Calculated properties

harmonic transition-state theory on optB88-vdW//rev-vdW-DF2 run on Si3H8* dissociation into SiH3SiHSiH3* and H* on the Si-terminated (112) surface of tetragonal WSi2 with 14.5 preadsorbed F atoms per nm², slab area 1.24 × 10⁻¹⁴ cm² per cell (remark: the same calculation in rev-vdW-DF2 missed its lab check on clean surfaces' barriers; the surface itself rearranges; the layer rearranges into a lower form than its reference; the layer has a lower arrangement that the search missed; counts from the reactant's rearranged layer; the top may be too high, as its layer is in a higher form than the reactant's; may include a further rebuilding of the surface) finished: log10 of the forward rate coefficient in s⁻¹ at 200 °C = 3.0, log10 of the forward rate coefficient in s⁻¹ at 300 °C = 4.5, log10 of the forward rate coefficient in s⁻¹ at 400 °C = 5.6
r2SCAN-D4/SMD//B3LYP-D4 run on oxidation of the Ge–Ge bond in the Ge model cluster GeH(GeH3)(OH)-GeH3 by aqueous H2SO5, 3 extra waters included explicitly, relative to the preassociated etchant at 1 M, multistep oxidation path (remark: this method missed its lab check; B3LYP-D4 and ωB97M-V disagree, so the saddle may be misplaced; ωB97M-V's barriers for Ge and SiGe are far above those from measured etch rates) finished: Gibbs free energy barrier at 25 °C (largest rise from the reactants or any preceding minimum) = 58.0 kJ mol⁻¹, base-10 logarithm of the per-bond Eyring rate in s⁻¹ at 25 °C and a pre-associated etchant concentration of 1 mol L⁻¹ = 2.6